zinc-blende GaAs (space group F-43m), Si on As's site next to a vacancy of As, in its lowest form at each charge by HSE06 (remark: the pair may not be bound; a charge isn't stable at this strain) => change in formation energy at +2% biaxial strain in the (001) plane in the most favourable orientation (charge -2, Fermi level at the valence band top) -222 meV
cubic gallium phosphide, substitutional Nb impurity at the Ga site (Nb<sub>Ga</sub>), lowest-energy structure taken separately for each charge by HSE06 (remark: the spin is unsure; a charge isn't stable at this strain; not checked against measurements) => change in formation energy at +2% biaxial strain in the (001) plane in the most favourable orientation (charge -1, Fermi level at the valence band top) -280 meV